Calculated properties

Calculations on the point defect In_Cd (site 2 of 2) in ZnCdO2 [P2, #3] (substituted fraction x = 1/6) with DFT-PBEsol yield an energy of substitution of -0.80 eV.